Calculated properties

DFT (PBEsol) gives hexagonal Ca₉Te₂SeC₉ in P-62m an electron band mass of 1.15 mₑ.
DFT (r2SCAN) gives Pb2GeO4 in P21/c an electron band mass of 0.82 mₑ.